Formula	Space group	Method	Formation energy [eV per atom]
MgNi$_6$Al$_5$	Immm	r²SCAN	-0.59
CsNiPaS3	P21/m	r²SCAN+rVV10	-1.50
RbLaUS$_4$	Imma	r²SCAN+rVV10	-1.94
Na$_2$CuCl$_4$	C2/m	r²SCAN	-1.51
ZnSiF$_6$	P$\bar{3}$1c	r²SCAN	-3.10
CaHf2Zn9	R-3m	r²SCAN	-0.27
Sr$_2$RhPt$_3$Zn$_4$	P$\bar{4}$m2	r²SCAN	-0.69
Cr$_6$NiIr$_5$	Immm	r²SCAN	-0.20
CmVO4	I41/amd	r²SCAN	-3.17
Na$_6$MnF$_{12}$	P$\bar{1}$	r²SCAN+U	-2.58
RhTc2O8	C2/m	r²SCAN+rVV10	-1.30
CoPuO$_4$(OH)$_2$	P$\bar{1}$	r²SCAN+U	-1.64